Calculated properties

Calculations on a (110) slab of tetragonal Zr2Ti2VN5 (I4mm) (d_slab = 6.5 Å) with DFT (PBEsol) yield a work function of 2.7 eV. Calculations on a (10-11) film of IrRh2In4 (about 8 Å thick (on the ordered crystal's own axes)) with hybrid DFT (HSE06) yield a work function of 4.0 eV. Calculations on a (0001) film of Mn3Fe (about 12 Å thick ({0001} on the underlying hexagonal axes), with Sn for the outermost Fe) with mBEEF yield a work function of 4.5 eV. Calculations on a (100) film of Au8Ag3 (about 13 Å thick ({510} on the underlying cubic axes)) with DFT (PBEsol) yield a work function of 5.0 eV. Calculations on a (101) slab of ThCr2Si2-type BaRu2As2 (d_slab = 7.8 Å) with DFT (r2SCAN) yield a work function of 4.2 eV. With DFT (LDA), we obtain for a (100) slab of orthorhombic Hf2IrSi2 (Immm) (d_slab = 5.6 Å) a work function of 4.3 eV. Calculations on a (001) slab of monoclinic Y3Ge2Si2 (C2/m) (d_slab = 20.0 Å) with DFT (PBEsol) yield a work function of 3.1 eV. With vdW-DF3-opt1, we obtain for the (100) surface of BaCaSb (P4/nmm) (9.9 Å film) a work function of 2.9 eV.